Simulation summary

At the rVV10 level, Sn2TiSe4Te2 (C2/m) shows a shortest distance from Te to its first shell of neighbours of 2.763 Å and a longest distance from Te to its first shell of neighbours of 2.763 Å.

At the SCAN+rVV10 level, Cs2K3ClI4 (Immm) shows a hole mass (harmonic mean over directions) of 1.830 m_e.

At the HISS level, Sc3Pd2Zn (P4/mmm) shows an elastic constant C33 of 157.9 GPa, an elastic constant C44 of 48.45 GPa, a Poisson's ratio (Hill average) of 0.298, a longitudinal speed of sound in a polycrystal of 5.121 km/s, a transverse speed of sound in a polycrystal of 2.745 km/s and an elastic Debye temperature of 346.4 K.

According to PBEsol, Ni3Ga (Pm-3m) has a density of states within about 0.4 eV of the Fermi level of 1.012 states/eV per atom, a spin polarisation near the Fermi level of -26.87 %, a highest zone-centre vibration of the computed cell of 287.4 cm⁻¹ and a largest spin moment on one atom of 0.269 μB.

According to HSE06, BaCo2F6 (P-31m) (+1.6% uniaxial strain along [11-20]) has a calculated band gap of 5.1 eV.

At the MACE-MPA-0 (machine-learned potential) level, Mg2ScAg (F-43m) shows a lowest optical phonon at the zone centre (negative if imaginary) of 100.4 cm⁻¹.

According to EAM (force field), Ti2PtCuAl2 (P-6m2) has a lowest optical phonon at the zone centre (negative if imaginary) of -50.84 cm⁻¹.

At the r2SCAN level, LaLuSi2O7 (C2) shows a lowest optical phonon at the zone centre (negative if imaginary) of 59.05 cm⁻¹, a mean electronic relative permittivity of 3.183 and a long-wavelength refractive index (mean over directions) of 1.784.